Calculated properties

Ca2 La1 Pt1 [Pnma, No. 62] by PBE => calculated band gap 0.00 eV
Ag1 Ga1 I4 [I$\bar{4}$, No. 82] by HSE06 => calculated band gap 3.32 eV